Simulation summary

## hexagonal VSe (vanadium monoselenide) [P6<sub>3</sub>/mmc, no. 194]
MACE-MPA-0 (machine-learned potential) results
remark: not the ground state; without LO-TO splitting
highest optical phonon frequency at Γ: 205 1/cm

## rhombohedral Ca<sub>2</sub>BN<sub>2</sub>Br [R-3m, no. 166]
r2SCAN meta-GGA results
remark: without LO-TO splitting
highest optical phonon frequency at Γ: 1771 1/cm